Ir (space group Fm-3m), atomic nitrogen adsorbed on the (111) surface, unreconstructed vicinal (332), close-packed B-type steps (triangular microfacet), terrace width 12.5 Å, one N per 8.1 Å of step length, N in an fcc site at the step, bound to 2 step-edge and 1 terrace Ir
functional: DFT-PBEsol
remark: not checked against measurements; on a coarse k-mesh; may be a saddle
energy above its best site at the step: 0.20 eV

amorphous GaZnO_x (Ga/Zn = 2/1), Ga atom (bonded to 4 O; 3.07 Å from the defect) at interstitial H (charge +1; as a hydroxyl; nearest metals Ga at 2.5 Å, Ga at 2.6 Å, Ga at 2.7 Å, Zn at 2.9 Å and Ga at 2.9 Å)
functional: HSE06 on r²SCAN geometries
remark: such values missed their lab check; a learned potential made the glass; includes a lasting rearrangement of the glass; the sign means little, as η is near 1
quadrupole coupling C_Q of ⁷¹Ga: 10.1 MHz

alpha-Al2O3 (space group R-3c), complex formed by La at the Al position and Y at the Al position, charge -1, spin 1/2, about C1 symmetry, nucleus: Al with 6 O at 1.80 to 1.99 Å, 4.72 Å from the atom with the most spin
functional: PBEsol on HSE06 geometries
quadrupole coupling eQVzz/h of ²⁷Al: -5.31 MHz
net spin on the atom (in its Voronoi cell): 0.010 electrons

amorphous mixed oxide of indium, gallium and zinc in the atomic proportions 1:2:1, Ga atom (bonded to 4 O and 1 H; to 4 O without the defect; 2.20 Å from the defect) at an O vacancy with one H 3.5 Å away (charge -1; as H on metal; the missing O was bonded to 1 In and 2 Ga; the metals nearest to the vacant site are In at 1.5 Å, Ga at 1.7 Å, In at 2.6 Å, Ga at 2.9 Å and Ga at 3.2 Å)
functional: DFT (r2SCAN)
remark: not checked against measurements; a learned potential made the glass; metals trap two of the electrons, and in HSE06 such forms are almost never as stable as charge +1; without the cell's charged background, about 0.2 eV higher per unit of positive charge; with the core hole its sign may differ
initial-state Ga 1s binding-energy shift (relative to its element's mean in the defect-free film): 0.18 eV
initial-state Ga 1s binding-energy shift (relative to the same atom without the defect): 0.26 eV

amorphous In-Ga oxide (In:Ga = 1:2), O atom (bonded to 2 In and 1 Ga; 2.78 Å from the defect) at interstitial H (charge -1; as H on metal; nearest metals Ga at 1.5 Å, In at 2.7 Å, Ga at 2.8 Å, Ga at 3.5 Å and Ga at 3.6 Å)
functional: DFT (r2SCAN)
remark: such values missed their lab check; a learned potential made the glass; usually not the lowest form at this charge; includes a lasting rearrangement of the glass
quadrupole coupling C_Q of ¹⁷O: 4.35 MHz
field-gradient asymmetry η: 0.14

wurtzite-structure GaN containing 16.7 at.% magnesium and 16.7 at.% titanium relative to total cations, (0001) film, equibiaxial strain +2%, one SQS realization, cell contents Ga32Mg8Ti8N48
functional: r²SCAN+rVV10
mean Born effective charge of Ga (perpendicular to c): 2.75 e
mean Born effective charge of Ga (along c): 2.86 e
mean Born effective charge of Mg (perpendicular to c): 1.91 e
mean Born effective charge of Mg (along c): 2.12 e
mean Born effective charge of Ti (perpendicular to c): 3.49 e
mean Born effective charge of Ti (along c): 3.90 e

mono-Cl-terminated Ge(100)-(2×1) (one Cl bonded to each dimer atom), etch step Br(g) → Br (on the site's own Ge), with none of the surface's bonds parted (the first reaction of Br• near the Ge-Ge dimer bond of (*Ge)2(*GeCl)GeCl), simulation cell with a 1.28 nm² cross-section parallel to the surface
functional: r²SCAN+rVV10
remark: this method missed its lab check on barriers; a barrierless path may exist; another bond may react more easily; its electronic state is in doubt; semilocal DFT tends to lower or remove radicals' barriers; the etchant has already bound at the start; the saddle may be that of another motion; without the halogen atom's spin-orbit coupling
transition-state energy (relative to the separated reactants): -0.86 eV

thermal ALD of Ni2Al3 on Al-terminated Ni2Al3(10-11) using Ni(acac)2 followed by Al(CH3)2Cl and then H2, doses: 10 Pa for 2 s then 100 Pa for 10 s then 100 Pa for 10 s, with 5 s purges, acac: acetylacetonate
functional: a mean-field microkinetic model on optB88-vdW//rev-vdW-DF2 (worse than guessing on published processes)
remark: this model missed its lab check; the precursor already loosens a ligand as it lands; the model has no sink for the precursor's carbon, so any that stays limits growth; saturation is unsure, as dense layers rebuild the surface; no growth of Ni2Al3, with solid C favoured; that may be false, as this functional puts deposition too far uphill
net Al growth per cycle (200 °C): 0.00 atoms/nm²
net Ni growth per cycle (200 °C): 0.00 atoms/nm²

free-standing (011) slab of polar orthorhombic (Pca21) Hf0.5Zr0.5O2 with 4 cation layers, c as the polar axis, Hf and Zr alternating plane by plane, 37 Å² slab cell with 1 × (F replacing O on its negative face plus F⁻ added on its positive face)
functional: r²SCAN+rVV10
remark: not checked against measurements; the bare film is only metastable
energy change from the bare film (per pair of charges put on the faces, taking up HF and giving off H2O, negative if favorable): -4.368 eV
change in ionisation energy from the bare film (from the bulk band edge, mean of both faces): 1.11 eV

perovskite BaTiO3 with 2 Ca for Ba and 2 Zr for Ti in 8 formula units, one quasi-random cell, stress-free, space group Cm
functional: DD-PBE0 on r²SCAN+rVV10 geometries
remark: not checked against measurements; its symmetry isn't settled
computed band gap: 4.10 eV

rhombohedral LaAlO3 (space group R-3c), Sc at the Al position, spin magnetic moments of 1 and 0 μB in charge states +1 and 0, respectively
functional: DD-r²SCAN
remark: such values missed their lab check
effective phonon energy (charge +1, along the +1/0 configuration coordinate): 30 meV
relaxation energy (charge 0, from the geometry of charge +1): 1.31 eV
Huang Rhys factor (charge 0, from the geometry of charge +1): 32
effective phonon energy (charge 0, along the +1/0 configuration coordinate): 36 meV
emission width at 0 K (electron capture at charge +1): 0.60 eV

[Ga(C2O4)3]³⁻ in aqueous solution, octahedral, singlet, ligand bound by 6 carboxyl O; ligand, in any protonation state: oxalate
functional: ωB97M-V/SMD//B3LYP-D4 with no outer waters
intrinsic atomic orbital charge on Ga: 1.29 e
mean intrinsic atomic orbital charge per oxalate ligand: -1.43 e